Calculated properties

| Crystal | Symmetry | Method | Magnetic moment per atom [μB/atom] |
|---|---|---|---|
| orthorhombic La2NCl3 | Ibam, orthorhombic | HSE06 | 0.00 |